capacitor at V = 0 (film: wurtzite Ga₀.₆₇Sc₀.₃₃N (0001), both electrodes: NbN (111) with Nb termination), thickness: 8 cation planes, alloy ordering: zigzag chains of the minority cation, electrodes: B1 NbN strained to the film, model: abrupt, single-domain, interface: the one P points away from by r²SCAN+rVV10 (remark: not checked against measurements; the electrode is strained by up to 6.2%) => N_contacts/A for N(film)–Nb(electrode) 10.6 per nm², min. contact length (film N to electrode Nb) 2.08 Å, mean contact distance d(N_film–Nb_electrode) 2.11 Å, N_contacts/A for Sc(film)–Nb(electrode) 10.6 per nm², min. contact length (film Sc to electrode Nb) 3.18 Å, mean contact distance d(Sc_film–Nb_electrode) 3.19 Å